Computed values

DFT-PBEsol run on Al2ScN3 [P3m1] finished: m_h* (harmonic average over directions) = 1.895 m₀
DFT (LDA) run on ordered Sn0.25Ge0.75Se [Pm, monoclinic], uniaxially strained by +1% along [100] (remark: doubtful) finished: m_h* (harmonic average over directions) = 0.338 m₀
DFT-PBE run on calcium aluminum hafnium oxide (CaAl2HfO6) [R32, rhombohedral] finished: m_h* (harmonic average over directions) = 0.925 m₀
DFT-PBE run on chalcopyrite AgAlSe2 [I-42d] finished: m_h* (harmonic average over directions) = 0.371 m₀
GLLB-SC run on GeSiN2O [Cc, monoclinic], (001) in-plane biaxial strain of +3% finished: m_h* (harmonic average over directions) = 2.683 m₀
DFT (LDA) run on TlGeI3 [P2_1/m, monoclinic] finished: m_h* (harmonic average over directions) = 1.055 m₀
GLLB-SC run on Pb2BiTaO6 [Amm2], -2.25% biaxial strain in the (001) plane (remark: doubtful) finished: m_h* (harmonic average over directions) = 0.814 m₀
DFT-PBEsol run on ordered Zr0.25Ti0.75O2 [P2, monoclinic] finished: m_h* (harmonic average over directions) = 2.184 m₀
DFT-PBE run on ordered Zr0.5Ti0.5O2 [P-4m2, tetragonal] (remark: doubtful) finished: m_h* (harmonic average over directions) = 1.587 m₀
DFT-r2SCAN run on cesium lithium indium chloride (Cs2LiInCl6) [R-3m, rhombohedral] finished: m_h* (harmonic average over directions) = 1.721 m₀
DFT-r2SCAN run on hexagonal Na3Sb, (0001) in-plane biaxial strain of +1.5% finished: m_h* (harmonic average over directions) = 0.337 m₀, strain energy = 2.383 meV atom⁻¹, average in-plane stress (tensile positive) = 0.843 GPa
DFT (LDA) run on scandium indium gallium nitride (ScInGaN3) [C2/m, monoclinic] finished: m_h* (harmonic average over directions) = 0.454 m₀
DFT-r2SCAN run on Y2Al3BN6 [Cm] (remark: doubtful) finished: m_h* (harmonic average over directions) = 3.379 m₀
rev-vdW-DF2 run on B2NP [Pmm2, orthorhombic] (remark: doubtful) finished: m_h* (harmonic average over directions) = 0.479 m₀
DFT-PBEsol run on In3Al5N8 [P3m1], +1.5% uniaxial strain along [0001] finished: m_h* (harmonic average over directions) = 0.525 m₀, strain energy = 2.366 meV atom⁻¹, σ_uniaxial (tensile > 0) = 4.262 GPa
PBE+D3(BJ) run on rubidium thallium bismuth oxide (RbTlBi2O4) [C2, monoclinic], uniaxially strained by -1% along [100] finished: m_h* (harmonic average over directions) = 2.058 m₀
DFT (LDA) run on ordered Sn0.5Si0.5O2 [P2_1/c, monoclinic], uniaxially strained by +2% along [100] finished: m_h* (harmonic average over directions) = 1.467 m₀, strain energy = 2.856 meV atom⁻¹, σ_uniaxial (tensile > 0) = 4.672 GPa
mBJ run on SnSi2O6 [C2, monoclinic], cell parameters taken from GeSi2O6 finished: m_h* (harmonic average over directions) = 3.008 m₀
rev-vdW-DF2 run on TeMoN3F3 [Cm, monoclinic] (remark: doubtful) finished: m_h* (harmonic average over directions) = 0.282 m₀
r2SCAN+rVV10 run on ordered MoSe0.75S1.25 [Cm, monoclinic], -3.6% (100) biaxial strain, out-of-plane dimension fixed finished: m_h* (harmonic average over directions) = 1.004 m₀
DFT-PBEsol run on CuSbC2O6 [R-3], at 4.5 GPa finished: m_h* (harmonic average over directions) = 2.287 m₀
DFT-PBE run on In2LaBO6 [R32, rhombohedral] (remark: doubtful) finished: m_h* (harmonic average over directions) = 1.446 m₀
DFT-PBEsol run on barium strontium zirconium oxide (BaSrZr2O6) [P4/mmm, tetragonal], (001) in-plane biaxial strain of +3.6% (remark: doubtful) finished: m_h* (harmonic average over directions) = 1.305 m₀
DFT-PBE run on K2S3 [Cmc21] finished: m_h* (harmonic average over directions) = 2.240 m₀